Within DFT-PBEsol, Ga<sub>5</sub>N<sub>2</sub>AsSb<sub>2</sub> (space group Cm) is found to have a bulk modulus B of 80 GPa.

LaY<sub>2</sub>In (space group P4/mmm) was studied in PET-MAD-S 1.6 (machine-learned potential), where its bulk modulus B equals 41 GPa.

Within hybrid DFT (HSE06), Rb<sub>5</sub>H<sub>4</sub>Cl (space group Immm) is found to have a bulk modulus B of 12 GPa.

Zr<sub>3</sub>ScIn<sub>2</sub>Al<sub>2</sub> (space group I4mm) was studied in hybrid DFT (HSE06), where its bulk modulus B equals 97 GPa.